First-principles data

Calculations on Sn6Te4Se (space group C2) with PET-OMAD-S (machine-learned potential) yield an elastic-constant Debye temperature TD of 152.7 K.
Calculations on a sheet of Ge2Si10H3 (with F for the outermost H) with LDA yield a conduction band minimum below the vacuum level of 6.4 eV.
Calculations on neutral antisite Al on the P sublattice in Al4PAs3 (space group Pm) (32-atom cell) with TASK yield a total magnetic moment per cell of 1.986 μ_B and a maximum local spin moment of 0.209 μ_B.
With PBEsol, we obtain for NaF3 (space group R-3m) an atomic volume of 15 Å^3/atom.
Calculations on a (010) film of Sc3As2S (about 8 Å thick, with La for the outermost Sc) with BEEF-vdW yield a workfunction of 4.1 eV.
With PBEsol, we obtain for the (11-20) surface of Ca2AgAuAs2 (space group P-6m2) (8.8 Å film) a VBM depth below vacuum of 4.1 eV.
With r2SCAN, we obtain for Zr on the La site in Rb2LaOsO6 (space group Fm-3m) (1 in 4) an a-axis lattice constant of 8.481 Å, an average distance from the dopant site to its 6 nearest neighbors of 2.239 Å and a change in average atomic volume of -3.017 %.
Calculations on the Ti2Bi(1 0 0) surface (space group I4/mmm) (8.1 Å film) with PBEsol (remark: doubtful: the cells may differ in a second way, such as a distortion that only some of them made, so their differences needn't come from the stated change) yield a surface energy γ of 1.4 J m⁻².
Calculations on YGeS (space group P4/nmm) with PBEsol yield a density of states N(E) averaged over approximately EF ± 0.2 eV of 0.335 states/eV per atom, an arithmetic mean of the Voigt and Reuss shear moduli of 56.26 GPa, a modulus of elasticity (Hill average) of 139.1 GPa, an elastic constant C11 of 181.5 GPa, an elastic constant C12 of 61.90 GPa and an elastic constant C13 of 39.09 GPa.
With r2SCAN, we obtain for the (11-20) surface of Hf2GaC (space group R-3m) (6.5 Å film) an average nearest-neighbour interatomic distance of 2.322 Å, an extent of the slab's atomic coordinates along the surface normal of 4.819 Å and a minimum atomic pair distance r_min of 2.149 Å.
With r2SCAN, we obtain for Bi on the Ge site in wurtzite-stannite Cu2HgGeS4 (1 in 4) an a-axis lattice constant of 7.762 Å, a b-axis length of 6.641 Å, a lattice parameter c of 6.383 Å, an average distance from the dopant site to its 4 nearest neighbors of 2.633 Å and a change in average atomic volume of 3.341 %.
With HSEsol, we obtain for the Rb2ReCl6(1 1 1) surface (space group Fm-3m) (23.0 Å film) (remark: not the ground state) a calculated band-gap energy of 2.8 eV.
Calculations on Sc4AgCu (space group P4/mmm) with HSE06 yield a magnetization M of 0.4 Bohr magnetons per atom.
Calculations on In4SiCS2 (space group I-42m) with PBE0+SOC yield an atomic volume of 24 Å^3/atom.
Calculations on AgCu (space group P4/nmm) with r2SCAN yield an atomic volume of 14 Å^3/atom.
With r²SCAN+D3(BJ)-ATM, we obtain for the Cd2Hg2ZnTe5(1 0 0) surface (space group I-4m2) (4.5 Å film) a conduction band minimum below the vacuum level of 3.5 eV.
Calculations on a (111) film of Ir6Al2B (about 9 Å thick (on the ordered crystal's own axes)) with r2SCAN yield a calculated band-gap energy of 0.0 eV.
With r2SCAN, we obtain for a neutral V-on-Ir antisite in Zr2V3Ir (space group P63/mmc) (36-atom cell) a density of states N(E) averaged over approximately EF ± 0.4 eV of 1.072 states/eV per atom.
With HSE06, we obtain for the (010) surface of BaV2O6 (space group P21/c) (5.3 Å film) a conduction band minimum below the vacuum level of 3.2 eV.
Calculations on a neutral Ge-on-Ni antisite (next to 2 Ge, 4 Ni and 4 Si) in Ni3GeSi2 (space group P21/m) (24-atom cell) with HISS yield a density of states N(E) averaged over approximately EF ± 0.4 eV of 0.240 states/eV per atom.
Calculations on MgScIr2Ga2 (space group P-3m1) with r2SCAN yield a density of states N(E) averaged over approximately EF ± 0.2 eV of 0.241 states/eV per atom.
With PBEsol, we obtain for a neutral N vacancy (next to 4 B) in AlBN2 (space group P-4m2) (32-atom cell) (remark: doubtful) a total magnetic moment per cell of 0.121 μ_B and a maximum local spin moment of 0.002 μ_B.
Calculations on SrAuCuGe2 (space group I-4m2) with optB88-vdW yield a density of states N(E) averaged over approximately EF ± 0.4 eV of 0.324 states/eV per atom.
Calculations on a neutral missing Ir atom (site 3 of 3) in Y2Ir4Ge3Si (space group P-4m2) (30-atom cell) with HSE06 yield a density of states N(E) averaged over approximately EF ± 0.4 eV of 0.327 states/eV per atom.